First-principles data

PBE+U run on BiSbV2O8 (P422) (remark: doubtful) finished: average electron effective mass = 0.97 m0
PBEsol run on ordered Ge0.25Sn0.5Si0.25O2 (P2/m) finished: average electron effective mass = 0.23 m0
GFN1-xTB (tight binding) run on ordered Sn0.1Ge0.1Si0.8C (Pm) (remark: doubtful) finished: average electron effective mass = 0.63 m0
PBE run on Li2GaAlO4 (C2/m) finished: average electron effective mass = 0.46 m0
PBEsol run on Sc3AlO6 (R3) finished: average electron effective mass = 2.32 m0
GLLB-SC run on tin(II) oxide (Pmn21), two-dimensional (2D) nanosheet, 2-layer-thick film finished: average electron effective mass = 0.46 m0
PBE run on AlAsO4 (I-4) finished: average electron effective mass = 0.59 m0
PBE run on ordered MoSe1.5Te0.5, two-dimensional (2D) nanosheet finished: average electron effective mass = 0.57 m0
LDA run on ordered Sc0.4In0.2Al0.4N (C2/m) finished: average electron effective mass = 0.55 m0
PBEsol run on Ba2SrZrTi2O9 (P-3m1) finished: average electron effective mass = 0.59 m0
r²SCAN run on alpha-caesium lead chloride finished: average electron effective mass = 0.28 m0
PBE run on Al4As2PSb (Cm) (remark: doubtful) finished: average electron effective mass = 0.34 m0
r²SCAN run on ordered PtSe0.75S0.25Te, two-dimensional (2D) nanosheet (remark: doubtful) finished: average electron effective mass = 2.14 m0
PBE+D3(BJ) run on diantimony tritelluride (R-3m), two-dimensional (2D) nanosheet, 3-layer-thick film (remark: doubtful: the gap is so narrow that the bands may be inverted) finished: average electron effective mass = 0.09 m0
PBEsol run on MoW2O9 (P-3m1) (remark: doubtful: the gap is so narrow that the bands may be inverted) finished: average electron effective mass = 0.22 m0
r²SCAN run on PbSiCS (R3m), two-dimensional (2D) nanosheet, 2-layer-thick film (remark: doubtful: the differences between the cells may be largely numerical noise or rounding) finished: average electron effective mass = 0.24 m0
RPBE run on GaAlS3 (C2/m) finished: average electron effective mass = 0.17 m0
PBEsol run on In3GaAl2N6 (Cm) finished: average electron effective mass = 0.14 m0
PBEsol run on InAlSe3 (Cc) finished: average electron effective mass = 0.16 m0
TASK run on ordered Mg0.4Cd0.4Zn0.2S0.6Se0.4 (P1) finished: average electron effective mass = 0.26 m0
LDA run on TeMoO6 (P4/mmm) finished: average electron effective mass = 0.24 m0
GLLB-SC run on ordered Sn0.75Ge0.25I2 (R-3m) finished: average electron effective mass = 0.38 m0
r²SCAN+D3(BJ) run on 4H-gallium monoselenide, two-dimensional (2D) nanosheet, 3-layer-thick film (remark: doubtful) finished: average electron effective mass = 0.15 m0
LDA run on H2NiO2 (P-3m1), sheet, 2 layers finished: average electron effective mass = 1.71 m0
PBEsol run on ordered In0.5Al0.5P0.5Sb0.125As0.375 (Cm) finished: average electron effective mass = 0.08 m0
optB88-vdW run on ordered In0.5Ga0.5S (P63mc), two-dimensional (2D) nanosheet, 3-layer-thick film finished: average electron effective mass = 0.21 m0
r²SCAN run on ordered Mg0.5Cd0.5GeAs2 (I-4) finished: average electron effective mass = 0.06 m0
PBE+D3(BJ) run on Zn3SSeTe (Cm) finished: average electron effective mass = 0.10 m0
PBEsol run on ordered In0.2Al0.8P0.4As0.6 (R3m) finished: average electron effective mass = 0.33 m0
PBEsol run on Hf3Zr3N6S2O (Cm) finished: average electron effective mass = 0.56 m0
r²SCAN run on Cs5RbCl6 (P-3m1) finished: average electron effective mass = 0.41 m0
LDA run on Na4MgTe2BrCl (I4mm) finished: average electron effective mass = 0.36 m0